Calculated properties

Calculations on tetragonal CsScBr2Cl in P4/mmm, tetragonal with PET-MAD-S 1.6 (machine-learned potential) (remark: doubtful: the cell and its end members may not have kept one structure) yield a mixing energy relative to CsScBr3 and CsScCl3 in the Pm-3m structure of 5.621 meV atom⁻¹.